First-principles data

With r2SCAN meta-GGA, we obtain for the extrinsic stacking fault on (111) in GaP (space group F-43m) a normal displacement across the fault (positive for expansion) of 0.031 Å and a potential energy offset for electrons across the fault, cation-face side minus anion-face side of -0.010 eV.